1. Al₂In₂AsP₃ in P4̄m2, No. 115: HSE06 calculated direct band gap 2.220 eV
2. Li2LaAgI6 in P-3m1: DSH calculated direct band gap 5.583 eV
3. Sb₄S₅ in P2₁, No. 4, at 2 gigapascals: TASK calculated direct band gap 1.879 eV
4. BaCdBO3F in P-6, on the lattice of BaZnBO3F: HSE06 calculated direct band gap 5.471 eV